Calculated properties

## Al3Ti (I4/mmm), Co diffusion by exchange with a vacancy, on the Al sublattice, in a pair with one Al vacancy
RPBE on r2SCAN geometries results
remark: not checked against measurements; activation energies built on it missed their lab check
E_m in the (001) plane: 1.10 eV
upper limit on the migration energy for diffusion in all three dimensions: 1.58 eV
highest saddle-point energy for solute jumps, relative to the most stable solute–vacancy pair: 1.13 eV

## amorphous InGaZnO_x (In/Ga/Zn molar ratio 3/1/2), O atom (bonded to 1 In and 2 Zn; 3.12 Å from the defect) at an O vacancy holding one H (charge -1; as H on metal; the missing O was bonded to 1 In, 1 Ga and 2 Zn; nearest metals Zn at 1.9 Å, Ga at 1.9 Å, Zn at 2.4 Å, In at 3.2 Å and Ga at 3.4 Å)
HSE06 on r2SCAN geometries results
remark: such values missed their lab check; a learned potential made the glass; it may ionize in a larger cell; metals trap two of the electrons, and in HSE06 such forms are almost never as stable as charge +1
electric quadrupole coupling constant C_Q of the O-17 nucleus: 4.97 MHz

## the gas-phase ion-pair formation e⁻ + FeOBr → FeO⁺ + Br⁻ + e⁻
CCSD(T)//ωB97X-D3(BJ) results
remark: not checked against measurements; some of this molecule's thresholds have a large triples correction
thermodynamic threshold energy at 0 K: 8.81 eV

## detachment of the hexafluoroacetylacetonato ligand from Ru(hfac)(CO)2 to form Ru(CO)2 on Ru(0001) (reactant and both products adsorbed), hfac: hexafluoroacetylacetonate
RPBE//rev-vdW-DF2 results
remark: this method puts whole depositions too far uphill
reaction energy with each species adsorbed separately: 0.12 eV

## InGaZnO4 (amorphous, quench rate = 270 K/ps), Zn atom (bonded to 4 O at 1.94 to 2.08 Å), undefected host, quenched structure no. 3
r2SCAN results
remark: such values missed their lab check; a learned potential made the glass
QCC C_Q for Zn-67: 15.8 MHz
η_Q: 0.45

## bixbyite In2O3 (Ia-3), interstitial N, charge +1, spin 1, about C1 symmetry, nucleus: In with 6 O at 2.07 to 2.25 Å, 2.94 Å from the atom with the most spin
DD-PBE0 on HSE06 geometries results
remark: the isotropic part lacks core polarization
Fermi contact hyperfine parameter a of ¹¹⁵In: 25.2 MHz
anisotropic ¹¹⁵In hyperfine interaction constant b (A∥ = a + 2b): 5.71 MHz

## W substituted at the Ni position in non-crystalline Ni60Nb40, site average
PBEsol on r2SCAN geometries results
remark: the same calculation in r2SCAN missed its lab check; a learned potential made the glass; only 1 site gave a value; sites were chosen for an easy hop of the host's atom
E_a(vacancy hop) − E_a(Ni self-hop), from barrier difference minus vacancy binding: -0.03 eV

## a rearranged form of amorphous Al2O3 with OH, after adsorbing 7.2 HF per nm², 1.11 nm² cell
r2SCAN+rVV10 results
remark: a rebuilt layer, which a real surface needn't reach; one patch of a glass that a learned potential made
broken back-bond count per simulation cell: 7

## a-GaZnO (Ga:Zn = 1:2), O vacancy holding one H (charge 0; as H on metal; the missing O was bonded to 1 Ga and 3 Zn; nearest metals Zn at 1.7 Å, Zn at 1.9 Å, Zn at 2.3 Å, Ga at 2.7 Å and Zn at 3.3 Å)
HSE06 on r2SCAN geometries results
remark: not checked against measurements; a learned potential made the glass; this form is never the stable one in HSE06
rms EPR linewidth ΔB_rms (whole pattern, In, Ga and H hyperfine structure): 97.2 mT
rms EPR linewidth ΔB_rms (whole pattern, In, Ga and H hyperfine structure, top-contributing nucleus left out): 0.7 mT
participation ratio (PR) of the spin density as a fraction of a roughly 160-atom cell: 0.040

## the gas-phase reaction Rh(acac)(cod) → Rh(cyclo[CH2CH2CHCHCH2CHCHCH])(acac) + H, acac: acetylacetonate, cod: 1,5-cyclooctadiene
rev-vdW-DF2//PBE0-D3(BJ) results
remark: not checked against measurements
ΔH_r(T = 298 K): 360.0 kJ mol⁻¹

## gaseous Ti(allyl)Cl3, name: (allyl)trichlorotitanium
ωB97X-D3(BJ) results
Ti Hirshfeld charge: 0.40 e
Hirshfeld fragment charge q(allyl): 0.09 e
lowest Cl Hirshfeld atomic charge: -0.17 e
maximum Hirshfeld atomic charge q_max(Cl): -0.15 e

## Co(EtCp)2 adsorbed on α-cristobalite SiO2(101) with 4.9 single silanols per nm², coverage 0.61 per nm², intact
rev-vdW-DF2//r2SCAN+rVV10 results
remark: the same calculation in r2SCAN+rVV10 missed its lab check
binding energy to the surface (negative if bound): -0.78 eV

## SiCl4 on a fluorinated monoclinic ZrO2(001) slab with 7.5 F in bridging sites per nm², associative (non-dissociative) adsorption at 0.93 nm⁻²
r2SCAN+rVV10 results
remark: at best metastable, as a reacted form is lower in r2SCAN+rVV10
substrate deformation energy E_def,sub: 0.04 eV
energy cost of distorting the adsorbate from its free geometry to its adsorbed geometry: 0.02 eV
ΔE_int of the deformed adsorbate and slab: -0.61 eV
change in nonlocal dispersion energy on adsorption: -0.35 eV
change in zero-point energy upon adsorption: 0.01 eV
highest harmonic wavenumber of the adsorbate: 623 cm-1

## isolated neutral Ga–Ga diatomic system, zero of energy at infinitely separated atoms, lowest electronic state obtained
scalar-relativistic MP2 results
remark: not checked against measurements
pair potential V(r) at r = 2.2 Å: -1.165 eV

## Ge(100) 2×1 with both atoms of every dimer bearing one Cl, etch step H(g) → H (on its neighbour Ge), with the surface's Ge-Ge parted (the first reaction of H• near the Ge-Ge back bond of (*Ge)2(*GeCl)GeCl), 1.28 nm² surface cell
rev-vdW-DF2//r2SCAN+rVV10 results
remark: r2SCAN+rVV10 missed its lab check on barriers; a lower path may exist; another bond may react more easily; semilocal DFT tends to lower or remove radicals' barriers; the saddle may be that of another motion
barrier height measured from the adsorbed state: 0.01 eV
TS energy relative to separated reactants: -0.06 eV
activation barrier in the reverse direction: 1.16 eV
max_(i<j) (E_j − E_i) along the reaction path: 0.01 eV

## complexation reaction [Ru(C3H2O4)(H2O)4]⁺ + C3H2O4²⁻ → [Ru(C3H2O4)2(H2O)2]⁻ + 2 H2O in water, ligand, in any protonation state: malonate
PBE0-D3(BJ)/SMD//B3LYP-D4 with 12 explicit outer waters results
remark: the same calculation in ωB97M-V/SMD missed its lab check; the method's mean absolute error on like measurements is 2.2 log units
log10 K_assoc at T = 25 °C: 7.6